Computed values

| formula | symmetry | functional | me* [m₀] |
|---|---|---|---|
| BaAg2Te2 | P-3m1 | r2SCAN+rVV10 | 0.16 |
| NaSH | R3m | r2SCAN+rVV10 | 0.55 |
| La2MgO4 | Cmce | r2SCAN+rVV10 | 0.90 |
| ilmenite-type ZnGeO3 | - | DFT (r2SCAN) | 0.26 |
| stannite Cu2ZnSiTe4 | I-42m | DFT (r2SCAN) | 0.23 |
| CaLu2Po4 | Imma | r2SCAN+rVV10 | 0.34 |
| KCaIBr2 | Cmcm | r2SCAN+rVV10 | 0.85 |
| LiBeScN2 | P3m1 | DFT (r2SCAN) | 0.86 |